* ZnIn2CrF6 in I4/mmm: r²SCAN+U site-resolved magnetic moment (Cr) 3.10 μ_B
* C21H30CuF6Sb in R3: r2SCAN r2SCAN band gap without spin-orbit coupling 3.92 eV
* V2CoIr2CuAl2 in P-4m2: r2SCAN volume magnetization μ_0M 0.26 T, spin polarisation P(E_F) -37 %
* Zr2Ni3Zn9 in C2/c: r2SCAN resistivity–mean free path product along the worst axis 30.3 ×10⁻¹⁶ Ω m²